| Compound | Space group | System | Theory | Remark | Result |
|---|---|---|---|---|---|
| tetragonal Ba2MgSi2O7 | P-421m, No. 113 | substitutional aluminum on the silicon site | r2SCAN with HSE06 band edges | further charges may be stable | number of unpaired electrons (q = 0) 1; number of unpaired electrons (q = -1) 0.00 |
| zinc-blende GaAs | F-43m, No. 216 | Co_i diffusion, charge state +1, unpaired electrons: 2 | r2SCAN | The search reached its limit of time before it had tried every likely hop, so a lower path is likelier than usual | 3D migration barrier 0.54 eV |